Calculated properties

rev-vdW-DF2 predicts that Al(CH3CH(CH2)CH3)Cl2 adsorbed on Al/Cu-terminated η2-CuAl(001) (axes b < c < a) has a d(Al_ads–Cu_surf), shortest of 2.37 Å, a shortest Al-Al bond length at the adsorbate/surface interface of 3.03 Å, a d(Cl_ads–Al_surf), shortest of 2.38 Å, a d_Al–C of the adsorbed species of 1.97 Å, a longest C-C bond length in the adsorbate of 1.54 Å and a d_Al–Cl of the adsorbed species of 2.35 Å.

rev-vdW-DF2 gives AlH2Cl* on Al/Cu-terminated θ-CuAl2(101) a d(Al_ads–Cu_surf), shortest of 2.42 Å, a shortest Al-Al bond length at the adsorbate/surface interface of 2.75 Å, a d(H_ads–Al_surf), shortest of 1.77 Å, a d_Al–Cl of the adsorbed species of 2.12 Å and a maximum Al-H bond length within the adsorbate of 1.75 Å.